Computed values

rutile TiO2 [P42/mnm], vacancy of O next to a vacancy of Ti, charge -1, spin 1/2, about C1 symmetry, nucleus: Ti with 6 O at 1.88 to 2.01 Å, 2.01 Å from the atom with the most spin; PBEsol on HSE06 geometries (remark: this charge is never the stable one); isotropic ⁴⁷Ti hyperfine coupling a 2.64 MHz; axial ⁴⁷Ti hyperfine coupling b (A∥ = a + 2b) -0.13 MHz; quadrupole coupling eQVzz/h of ⁴⁷Ti 18.1 MHz; net spin on the atom (in its Voronoi cell) -0.029 electrons